DFT results

Sb2Se3 (20-1) surface [C2/m], SbSe termination above Se and Sb by r2SCAN+rVV10 -> direction-averaged surface stress (tensile positive) 0.3 N/m
Zn2CdS3 [Cc], Zn vacancy, Wyck. 4a, frac. coords. 0.0 0.25 0.5 by r2SCAN with HSE06 band edges -> zero-phonon line for electron capture in charge state -1 1.61 eV, reorganization energy for electron capture by the q = -1 defect 0.38 eV, average phonon energy ⟨ħω⟩ for electron trapping at a defect of charge -1 22 meV, S (Huang–Rhys, lower bound) for e⁻ capture at q = -1 17.2, classical NMP barrier (e⁻ capture, initial charge state -1) 0.98 eV, Eem (radiative e⁻ capture, initial charge -1) 1.23 eV
cubic BN, H at an interstitial site paired with a B vacancy by HSE06 -> (1+/0) thermodynamic transition level above the valence band edge 0.35 eV, (1+/0) thermodynamic transition level below the conduction band edge 5.44 eV, (0/1-) thermodynamic transition level above the valence band edge 1.91 eV, (0/1-) thermodynamic transition level below the conduction band edge 3.88 eV, (1-/2-) thermodynamic transition level above the valence band edge 2.56 eV, (1-/2-) thermodynamic transition level below the conduction band edge 3.24 eV
Ge8Se7S [P-1], interstitial S by r2SCAN+rVV10 with HSE06 band edges (remark: further charges may be stable) -> (0/2-) thermodynamic transition level above the valence band edge 0.90 eV, (0/2-) thermodynamic transition level below the conduction band edge 0.51 eV
cotunnite-type CaH2 [Pnma], H vacancy, site 4c at 0.36 0.25 0.43 by HSE06 (remark: further charges may be stable) -> (1+/0) thermodynamic transition level above the valence band edge 2.84 eV, (1+/0) thermodynamic transition level below the conduction band edge 1.22 eV, (0/1-) thermodynamic transition level above the valence band edge 4.00 eV, (0/1-) thermodynamic transition level below the conduction band edge 0.05 eV
InO [I4/mmm], (001) surface, ending in In over 2 O, from the bulk band edges by HSE06 -> electron affinity 4.05 eV
CoFe14Ge (110) surface [Cmmm], Fe3Ge termination above 4 Fe by r2SCAN -> work function φ 4.26 eV
CrGeS3 [P2_1/m] by r2SCAN+rVV10 -> exfoliation energy normalised by in-plane area 18.6 meV/Å^2, per-atom exfoliation energy 40 meV atom⁻¹, exfoliation energy from a more stable stacking 19.2 meV/Å^2, ionization potential (IP) of the isolated layer 5.84 eV
K2AgTaS4 [Fddd], (010) surface, ending in 2 S over K2AgTa, from the bulk band edges by HSE06 -> VBM depth below vacuum 6.20 eV
Ni3Ca2O8 (110) surface [C2/m], O termination above O and Ca by r2SCAN+U -> energy of filled surface states above the top of the valence band 0.13 eV, depth of empty surface states below the conduction band minimum 0.29 eV, direction-averaged surface stress (tensile positive) 1.4 N/m
C20H10BF2N3S4 [P-1], N vacancy, 2i site at (0.26, 0.86, 0.28), in equilibrium with the host's decomposition products by r2SCAN+rVV10 with HSE06 band edges -> defect formation energy of the +1 charge state for EF at the valence band edge 2.47 eV, defect formation energy of the 0 charge state for EF at the valence band edge 1.92 eV, defect formation energy of the -1 charge state for EF at the valence band edge 3.02 eV
α-YSF, S antisite on the F site, growth conditions most conducive to defect formation by r2SCAN with HSE06 band edges (remark: further charges may be stable) -> midgap formation energy 1.80 eV
GaZn3AgS5 [P1], substitutional Ni impurity at the Zn site, Wyck. 1a, frac. coords. 0.01 0.79 0.41 by r2SCAN with HSE06 band edges (remark: further charges may be stable) -> (1+/0) thermodynamic transition level above the valence band edge 0.32 eV, (1+/0) thermodynamic transition level below the conduction band edge 2.54 eV, (0/1-) thermodynamic transition level above the valence band edge 1.92 eV, (0/1-) thermodynamic transition level below the conduction band edge 0.93 eV
Zr0.5Ta0.5Ir3 [Pm-3m], random alloy by r2SCAN -> mean atomic volume 15.1 Å^3/atom
α-Ga4GeO8 [C2/m], Ga vacancy, 4i site at (0.46, 0, 0.28), under the growth conditions most favorable for the defect by r2SCAN with HSE06 band edges -> midgap formation energy 4.50 eV
SnMgHo (110) surface [I4/mmm], half a plane of Mg termination above HoSn by r2SCAN -> perpendicular relaxation of the outermost magnesium atoms away from the slab's central plane -0.16 angstrom